Simulation summary

[HSEsol] SrPbHfTiO6 (space group I-4): calculated bandgap energy = 3.80 eV
[SCAN] MgAl2N2 (space group R-3m): calculated bandgap energy = 0.94 eV